First-principles data

| Compound | Space group | Case | Functional | Remark | Result |
|---|---|---|---|---|---|
| amorphous In-Ga-Zn oxide (In:Ga:Zn = 3:1:2) | - | O atom (bonded to 2 In and 1 Ga; 2.92 Å from the defect) at an O vacancy holding one H (charge +1; as H on metal; the missing O was bonded to 2 In, 1 Ga and 1 Zn; nearest metals Zn at 1.8 Å, In at 2.0 Å, In at 2.1 Å, Ga at 2.8 Å and Ga at 3.5 Å) | r2SCAN meta-GGA | not checked against measurements; a learned potential made the glass; without the cell's charged background, about 0.2 eV higher per unit of positive charge; with the core hole its sign may differ | initial-state chemical shift of the O 1s binding energy from its mean in the defect-free film 0.56 eV; defect-induced initial-state shift in the O 1s binding energy of the same atom 0.05 eV |
| beta-Ga$_2$O$_3$ | - | P substituting for O, lowest-energy configuration for each charge state | HSE06 hybrid DFT | its two charges lie on unlike sites or axes; not checked against measurements | Fermi level above E$_V$ at which the stable charge state changes between +1 and -1, for a hydrostatic volume change of -1.5% 3.149 eV; Fermi level above E$_V$ at which the stable charge state changes between +1 and -1, for a hydrostatic volume change of +1.5% 3.163 eV; defect level E(+1/-1) − E$_v$, (001) biaxial strain of -2% 2.888 eV; defect level E(+1/-1) − E$_v$, (001) biaxial strain of +2% 3.334 eV; (+1/-1) charge transition level above the VBM at -1% strain under uniaxial stress along [100] 3.088 eV; (+1/-1) charge transition level above the VBM at +1% strain under uniaxial stress along [100] 3.218 eV |
| aqueous reaction Si(OH)$_3$-NHSiH$_3$ + NH$_2$O⁻ (Si–N scission, SiN_x cluster model) | - | associative pathway, 3 additional explicit waters, etchant concentration 1 mol/L | ωB97M-V/SMD//B3LYP-D4 | this method missed its lab check | electronic energy of the entrance-channel complex relative to the separated-reactant asymptote -89.6 kJ mol⁻¹; electronic energy of transition state 1 (silicon–oxygen bond formation) referenced to the infinitely separated reactants -51.9 kJ mol⁻¹; ΔE$_{elec}$ of the first intermediate (adduct) vs. separated reactants -82.0 kJ mol⁻¹; E$_{el}$(TS2, H transfer) − E$_{el}$(separated reactants) -37.5 kJ mol⁻¹; INT2 (adduct) electronic energy relative to infinitely separated reactants -44.2 kJ mol⁻¹; electronic energy of TS3 (Si–N bond cleavage and H transfer) relative to separated reactants -42.3 kJ mol⁻¹ |
| interstitial F at the asymmetric 52.2° grain boundary (3 -4 0)/(2 -11 10) (Σ75) in bcc Mo | - | site ranked 16 of 129 from the most stable by a learned potential, 0.67 solute atoms per nm² | DFT (PBEsol) | not checked against measurements | solute energy relative to that at its most favourable site in bulk Mo (negative values indicate a segregation tendency) -2.48 eV |
| pristine ($\bar{1}$11) facet of m-HfO$_2$ | - | F atom (in F5Mo; bonded to Mo; one of 3 alike) of reacted MoF6 (split into F5Mo (on Hf and O) and F (on Hf)), θ = 0.76 nm⁻² | r2SCAN ΔSCF on r2SCAN+rVV10 geometries | not checked against measurements; other products may be lower | F 1s CLS in the initial-state approximation, relative to F bonded to Mo in isolated MoF$_6$ molecules -1.28 eV |
| amorphous In-Ga-Zn-O (In:Ga:Zn = 2:2:1) | - | Zn atom (bonded to 4 O at 1.93 to 2.15 Å), defect-free, melt-quenched sample 7 | HSE06 on r2SCAN geometries | such values missed their lab check; a learned potential made the glass | C_Q(⁶⁷Zn) 23.7 MHz |
| α-cristobalite SiO$_2$(101) slab bearing 4.9 single silanols (≡Si-OH) per square nanometer of surface | - | band of the Hf-N stretch of N bonded to two C and Hf (mixed with the rock of CH3 bonded to N; one mode per cell) at the reacting site after the step O-H* + HfCp(NMe2)3 → O-Hf(C5H5)(NMe2)2* + HNMe2, supercell cross-section 1.6 nm² | DFT (PBEsol) | the product may have lower forms | avg. bond length (stretching bonds) 2.006 Å |
| Ge | - | substitutional Be impurity, q = -2, defect density 1×10²⁰ cm⁻³, RTA at 300 K, without phonon-carrier scattering | PBEsol (partly with r2SCAN force constants) + T-matrix and Boltzmann transport | the same calculation in r2SCAN missed its lab check on dopants that give free carriers; from a small supercell, whose images affect the defect strongly; the host's gap nearly or wholly closes in this functional | vibrational frequency below which modes carry 50% of the phonon heat flux 1.1 THz; phonon mean free path Λ corresponding to a normalized cumulative thermal conductivity of 50% 610 nm |
| gaseous BMe(NH2) | - | name: amido(methyl)boron | PBE0-D3(BJ)//ωB97X-D3(BJ) | not checked against measurements | vertical IP 7.54 eV; ionization energy (adiabatic) 6.16 eV |
| gaseous RuO | - | - | ωB97M-V//PBE0-D3(BJ) | spin-orbit coupling is treated only roughly | spin multiplicity of the ground state 5 |
| Si$_{44}$N$_{62}$H$_{26}$ model of a-SiN:H with 20% hydrogen content | - | reaction Si-N + H2 → Si-H + H-N of one molecule with one Si-N bond, for the bond with the lowest-energy transition state found | PBE0-D3(BJ) on r2SCAN+rVV10 geometries | barely checked against measurements; the glass is a bond-switching model; probably about 0.2 eV too low, to judge by coupled cluster on molecules; the attacked bond doesn't fully break | activation energy relative to the molecule's lowest-energy state next to the bond 1.11 eV |
| a-InGaZnO$_4$ (cooling rate 3 K/ps) | - | Zn atom (neighbours O at 1.91, 1.94, 2.09, 2.17 and 2.29 Å; nearest metal Ga at 2.95 Å; 4.87 Å from the defect) at an O vacancy holding one H (charge 0; as H on metal; the missing O was bonded to 1 In, 1 Ga and 2 Zn; nearest metals Ga at 1.8 Å, Zn at 2.1 Å, In at 2.4 Å, Zn at 2.5 Å and Ga at 3.5 Å) | HSE06 on r2SCAN geometries | a learned potential made the glass; it may ionize in a larger cell; this form is never the stable one in HSE06 | N$_s$↑ − N$_s$↓ in the atom's PAW sphere 0.004 electrons; spin-up minus spin-down p occupancy of the atom's PAW sphere 0.003 electrons; d spin density integrated over the atom's PAW sphere 0.001 electrons |
| cyclo[C(CH$_2$CH$_3$)CH$_2$CH$_2$CHCH](ads) on Ir(111) | - | - | RPBE//rev-vdW-DF2 | the same calculation in rev-vdW-DF2 missed its lab check | formation energy w.r.t. CH$_4$(g) + H$_2$(g) 7.33 eV |
| gaseous ReF2 | - | name: rhenium difluoride | B2GP-PLYP-D3(BJ)//ωB97X-D3(BJ) | - | change in electronic energy from sextet to quartet 0.43 eV |
| SiO$_2$ glass with six Si atoms per OH group (represented by Si$_{36}$O$_{75}$H$_6$) | - | one Ne atom, at the saddle point of the hop through one cell's limiting aperture, a ring window of 12 Si and 12 O atoms, centered 2.45 Å from the closest atom of the undeformed glass, nearest contact Ne–O 2.58 Å | r2SCAN+rVV10 | the glass is a bond-switching model | q$_{Bader}$(Ne) -0.02 e; maximum atomic displacement of the glass 0.13 Å; deformation energy of the glass 0.03 eV |
| Mg1 O1 | - | oxygen–magnesium divacancy, charge -1, spin 1/2, about C4v symmetry, nucleus: O with 6 Mg at 2.09 to 2.13 Å, 3.66 Å from the atom with the most spin, mean of 4 alike | r2SCAN on HSE06 geometries | - | ¹⁷O quadrupole coupling constant -0.60 MHz; Voronoi spin population of the atom 0.019 electrons |
| CsCl-type IrAl(110) with surface roughness modeled by 0.5 monolayer of host atoms added at random lattice positions | - | ensemble average over 2 supercells, each 101 Å² in surface area | PBEsol + Boltzmann transport | the same calculation in r2SCAN missed its lab check on pure metals; a wider cell would probably scatter more | degree of diffuse electron scattering, 1 - p (0 when purely specular) 0.487; surface-scattering contribution to the resistivity–thickness product per surface, thick-film limit, averaged over current directions 19.90 μΩ cm nm; excess resistivity × film thickness per surface, thick-film limit, for current flow along [001] 18.97 μΩ cm nm; excess resistivity × film thickness per surface, thick-film limit, for current flow along [1$\bar{1}$0] 20.76 μΩ cm nm |
| Ru(0001) (clean surface) | - | C atom (bonded to O and Ru, and to 3 Ru of the surface; one of 3 alike) of intact adsorbed tricarbonyl(2,3-dimethylbutadiene)ruthenium, θ = 0.99 nm⁻² | r2SCAN ΔSCF on r2SCAN+rVV10 geometries | its lab check passed, but had no case like this; at best metastable, as a reacted form is lower | C 1s core-level binding energy (CLBE, Fermi-level reference, aligned to one measured peak) 285.35 eV |
| amorphous In-Ga-Zn oxide (In:Ga:Zn = 3:2:1) | - | In atom (neighbours O at 2.16, 2.21, 2.23, 2.24 and 2.37 Å; H at 1.87 Å; nearest metal Ga at 3.12 Å; 1.87 Å from the defect) at interstitial H (charge -1; as H on metal; nearest metals In at 1.9 Å, In at 2.0 Å, Ga at 2.8 Å, Ga at 3.0 Å and In at 3.5 Å) | LAK ΔSCF on r2SCAN geometries | not checked against measurements; a learned potential made the glass; the structure isn't a minimum in HSE06; usually not the lowest form at this charge; without the cell's charged background, about 0.2 eV higher per unit of positive charge | In 3d core-level binding energy shift relative to the In average in the defect-free film 0.07 eV |
| sublimation Ga2(C5H9O2)2(Et)4(s) → Ga2(C5H9O2)2(Et)4(g) (C5H9O2 has SMILES [O-]CC1CCCO1) | - | P21/c molecular solid, 4 f.u. in each primitive cell, hypothetical packing borrowed from the analogous aluminum compound | r2SCAN+rVV10//rev-vdW-DF2 | the same calculation in rev-vdW-DF2 missed its lab check on differences between like compounds | magnitude of the static lattice energy (vibrations neglected) 140.0 kJ mol⁻¹; enthalpy of sublimation at 298 K, estimated as the static sublimation energy minus 2RT 135.0 kJ mol⁻¹ |
| Si DB (back bonds: 2 Ge, 1 O) near the HfO$_2$/SiO$_2$/Si$_{0.75}$Ge$_{0.25}$(001) interface (Si$_{0.75}$Ge$_{0.25}$ pseudomorphic to Si) | - | 0.4 Å into the Si0.75Ge0.25 from interface 4, the lower (001) face of Si0.75Ge0.25 against SiO2, total charge 0, reaction: Si• + H2 → Si-H + H | r2SCAN meta-GGA | one path at one site in one model; the released atom ends up bonded, not free; the same calculation in HSE06 missed its lab check | initial-state energy relative to the isolated neutral dangling bond and gas-phase H$_2$ -0.18 eV; apparent reaction barrier measured from the isolated neutral dangling bond and gaseous H$_2$ 0.81 eV; ΔE$_{rxn}$ (separated reactants → separated products) 1.01 eV |
| Ga1 N1 | - | N vacancy paired with S substituting for N, charge 0, atom: Ga with 2 N at 1.96 to 1.97 Å, 1 S at 2.40 Å and 1 Ga at 2.47 Å, 1.7 Å from the defect | r2SCAN meta-GGA | - | QTAIM atomic charge of Ga in the ground state 0.94 e; shift in the QTAIM atomic charge of Ga from its value in the defect-free crystal -0.67 e |
| unimolecular decomposition of GaCl$_2$I(g) to GaClI(g) and Cl(g) | - | - | ωB97M-V//ωB97X-D3(BJ) | not checked against measurements | bond cleavage energy at 0 K 4.02 eV |
| CO$_2$/Cu$_2$O(111), clean surface | - | non-dissociative adsorption, θ = 0.81 nm⁻² | r2SCAN+rVV10 | distant slab atoms move, so it may depend on the cell's size; the surface is metastable, as it has a lower form | d$_{min}$(O_ads-Cu_surf) 2.12 Å; maximum change in C–O bond length upon adsorption 0.013 Å |
| CH$_2$OH* → CH$_2$* + OH* on Ru/Si-terminated RuSi(110) with the CsCl structure | - | - | harmonic transition-state theory on optB88-vdW//rev-vdW-DF2 | the same calculation in rev-vdW-DF2 missed its lab check on barriers | log10(k$_f$/s⁻¹) at 200 °C 10.9; log10(k$_f$/s⁻¹) at 300 °C 11.3; log10(k$_f$/s⁻¹) at 400 °C 11.5; lg(k$_{rev}$/s⁻¹) at 300 °C, site-normalised, unit coverages 4.8 |
| Er-substituted wurtzite GaN (41.7% cation-site substitution) | - | zero external stress, random alloy modelled by one Ga$_{28}$Er$_{20}$N$_{48}$ SQS, no domain walls | DFT-LDA | not checked against measurements | stiffness tensor element c$_{11}$ 230 GPa; stiffness tensor element c$_{12}$ 130 GPa; stiffness tensor element c$_{13}$ 125 GPa; stiffness tensor element c$_{33}$ 192 GPa; stiffness tensor element c$_{44}$ 60 GPa |
| bilayer of WSSe (Se-W-S from the bottom) on MoSSe (S-Mo-Se from the bottom) midway between AbA BcB and AbA CaC stacking | - | stacking sequence read from the bottom up, capital letters denote anions, lattice-matched by strain | HSE06-D3(BJ) on r2SCAN+rVV10 geometries | not checked against measurements; sensitive to the layer spacing, which this method didn't relax | total energy minus that of the AbA BcB stacking sequence 25.11 meV per unit cell |
| polar orthorhombic (Pca21) Hf0.5Zr0.5O2 with Al on 6.25% of the cation sites and compensating vacancies on 1.56% of the O sites | - | (001) film at -3% biaxial strain, one quasi-random Hf15Zr15Al2O63 cell, uniform polarization reversal through the tetragonal structure | DFT-LDA | the same calculation in r2SCAN+rVV10 missed its lab check; real films switch at far lower fields | intrinsic E$_c$ from the steepest slope of the path (forward) 9.8 MV/cm; intrinsic coercive field from the maximum slope of the switching path, backward 8.7 MV/cm |
| gas-phase reaction B(NEtMe)3 + H2S → B(NEtMe)2(SH) + HNEtMe | - | - | r2SCAN-D4//PBE0-D3(BJ) | not checked against measurements | reaction enthalpy change, ΔH$_{rxn}$ (298 K) 17.1 kJ mol⁻¹ |
| tetragonal SrTiO3 | I4/mcm | Mg on Ti's site, charge -1, spin 1/2, about C1 symmetry, nucleus: Sr with 12 O at 2.61 to 2.92 Å, 2.61 Å from the atom with the most spin | HSE06 hybrid DFT | this charge is never the stable one; some of the distortion may be the host's own; the isotropic part lacks core polarization | ⁸⁷Sr principal hyperfine coupling constant of smallest magnitude 4.24 MHz; intermediate-magnitude principal value of the ⁸⁷Sr hyperfine tensor 5.00 MHz; ⁸⁷Sr A-tensor principal value A$_3$ (ordered by increasing magnitude) 5.48 MHz |
| FSG dielectric (SiOF) with [F] = 7 at.% (Si$_{36}$F$_8$O$_{68}$) | - | reaction Si-F + NH3 → Si-NH2 + HF of one molecule with one Si-F bond, at one 1.58 Å Si–F bond selected for a low product energy, attacked Si coordinated by 1 F and 3 O, leaving F by 1 Si | PBE0-D3(BJ) on r2SCAN+rVV10 geometries | the same calculation in r2SCAN+rVV10 missed its lab check on reaction energies; the glass is a bond-switching model | ΔE$_{rxn}$ (vs. free molecule + empty glass, by-product removed to the gas phase, negative = favourable) 0.59 eV |
| pristine ($\bar{1}$11) facet of m-ZrO$_2$ | - | reacted H2O (split into OH (on Zr) and H (on O)), θ = 0.75 nm⁻² | r2SCAN on r2SCAN+rVV10 geometries | other products may be lower | change in vacuum level on adsorption (after minus before) -0.05 eV |